1. orthorhombic Si8C7Ge (space group Pmm2): hybrid DFT (HSE06) near-Fermi-level density of states (DOS, window half-width ≈ 0.4 eV) 0.057 states/eV per atom
2. orthorhombic U4Co3PtSn2 (space group Amm2): rVV10 (remark: doubtful) formation energy -0.35 eV atom⁻¹
3. MoPd2 (space group I4/mmm): DFT (r2SCAN) lattice parameter along the a axis 2.739 Å, lattice parameter c 11.94 Å
4. orthorhombic Ge3C2 (space group Imm2), point defect Va_Ge^0 (next to 2 C), 30-atom host supercell, Ge-rich regime: hybrid DFT (HSE06) (remark: doubtful: it includes the strain energy of another functional's geometry) formation energy 1.26 eV
5. Y3As2Bi (space group P-3m1), neutral Bi-on-As antisite, 24-atom cell: r2SCAN+SOC near-Fermi-level density of states (DOS, window half-width ≈ 0.4 eV) 0.174 states/eV per atom
6. rhombohedral tantalum diselenide (space group R-3m), ultrathin sheet, 3-layer slab: HSE06+D3(BJ) calculated VBM–CBM gap 0.00 eV; vs measured: bulk TaSe2 (2H, P63/mmc): band gap 0 eV (a metal, no gap)
7. monoclinic GeSi2O6 (space group C2/c), (001) slab, 9.0 Å thick: DFT (r2SCAN) E_vac − E_CBM 5.54 eV
8. cubic Mo6IrCu (space group Pm-3), point defect Va_Mo^0, relative to the pure elements, supercell of 32 atoms: hybrid DFT (HSE06) (remark: doubtful: it includes the strain energy of another functional's geometry) formation energy 2.51 eV